formula  case  functional  remark  result
reduced-density amorphous InGaZnO4 (ρ = 4.75 g cm⁻³)  O atom (neighbours Ga at 1.96 Å (which has 4 O), Ga at 1.97 Å (4 O), Zn at 2.07 Å (3 O), Zn at 2.07 Å (4 O); 1.94 Å from the defect) at an O vacancy holding one H (charge +1; as H on metal; the missing O was bonded to 1 In, 1 Ga and 1 Zn; nearest metals Zn at 1.8 Å, Ga at 2.2 Å, In at 2.2 Å, Ga at 3.2 Å and Zn at 3.7 Å)  r²SCAN ΔSCF  not checked against measurements; a learned potential made the glass; without the cell's charged background, about 0.2 eV higher per unit of positive charge  core-level O 1s binding-energy shift (relative to its element's mean in the defect-free film) 0.83 eV
α-quartz SiO2  pair made of a zirconium-for-silicon substitution and a silicon vacancy defect (ZrSi–VSi), charge 0, atom: O with 2 O at 1.44 to 1.48 Å and 1 Zr at 2.47 Å, part of the defect  r²SCAN ΔSCF  such values missed their lab check; less sure, as charge may have moved towards the hole  core-level O 1s binding-energy shift (relative to the perfect crystal) 3.81 eV; final-state (screening) part of the O 1s shift (relative to the perfect crystal) -1.23 eV